First-principles data

According to RPBE, a single H adatom on bare CoSi2(111), ending in a Si-Co-Si trilayer (remark: not checked against measurements) has an atomic adsorption energy with respect to the isolated atom (negative means binding) of -2.652 eV.
At the RPBE level, a single P atom adsorbed on Ru(10-10) (remark: not checked against measurements; the program warned about an electronic state; the slab's magnetism may be an artefact) shows an atomic adsorption energy with respect to the isolated atom (negative means binding) of -5.537 eV.
At the r2SCAN+rVV10 level, the Co monomer on Ta(110) with a quarter of the first-layer atoms replaced by Ge (remark: this method missed its lab check on metal adatoms; the adatom is metastable, as it's lower once it enters or rearranges the surface; the clean slab's structure differs between functionals; the added element's arrangement is assumed) shows an atomic adsorption energy with respect to the isolated atom (negative means binding) of -4.636 eV.
According to RPBE, a single Mn adatom on W(110) under 3% of biaxial tension (remark: the same calculation in r2SCAN+rVV10 missed its lab check on metal adatoms; functionals disagree on its spin) has an atomic adsorption energy with respect to the isolated atom (negative means binding) of -3.134 eV.
At the RPBE level, the W monomer on Cu(100) with a quarter of the first-layer atoms replaced by Mg (remark: the same calculation in r2SCAN+rVV10 missed its lab check on metal adatoms; the adatom is metastable, as it's lower once it enters or rearranges the surface; functionals disagree on its spin; the added element's arrangement is assumed) shows an atomic adsorption energy with respect to the isolated atom (negative means binding) of -2.937 eV.
At the PBEsol level, a single Mo adatom on Al(111) with Bi in a quarter of its top layer (remark: the same calculation in r2SCAN+rVV10 missed its lab check on metal adatoms; the adatom is metastable, as it's lower once it enters or rearranges the surface; the adatom is partly embedded, or the surface buckles under it; the added element's arrangement is assumed) shows an atomic adsorption energy with respect to the isolated atom (negative means binding) of -4.643 eV.
According to r2SCAN+rVV10, a single silver adatom on iridium (111) subjected to 1.5% in-plane biaxial compression (remark: this method missed its lab check on metal adatoms) has an atomic adsorption energy with respect to the isolated atom (negative means binding) of -2.941 eV.
According to RPBE, a lone Co adatom on two epitaxial Pd monolayers strained to the in-plane lattice of the underlying Mo(110) (remark: the same calculation in r2SCAN+rVV10 missed its lab check on metal adatoms; probably depends on the cell's size; the added element's arrangement is assumed) has an atomic adsorption energy with respect to the isolated atom (negative means binding) of -3.246 eV.
At the r2SCAN+rVV10 level, a single titanium adatom on platinum (111) subjected to 3% in-plane biaxial compression (remark: this method missed its lab check on metal adatoms; the program warned about an electronic state) shows an atomic adsorption energy with respect to the isolated atom (negative means binding) of -6.485 eV.
At the RPBE level, a single W atom adsorbed on the Rh(111) surface at a biaxial tensile strain of 1.5% (remark: the same calculation in r2SCAN+rVV10 missed its lab check on metal adatoms) shows an atomic adsorption energy with respect to the isolated atom (negative means binding) of -6.065 eV.
At the PBEsol level, a single Al adatom on Re(0001) (remark: the same calculation in r2SCAN+rVV10 missed its lab check on metal adatoms) shows an atomic adsorption energy with respect to the isolated atom (negative means binding) of -4.240 eV.
At the PBEsol level, an isolated Co atom adsorbed on diamond(111) capped by a full monolayer of H, one per top C atom (remark: the same calculation in r2SCAN+rVV10 missed its lab check on metal adatoms; it has partly or wholly broken a bond of the surface) shows an atomic adsorption energy with respect to the isolated atom (negative means binding) of -1.077 eV.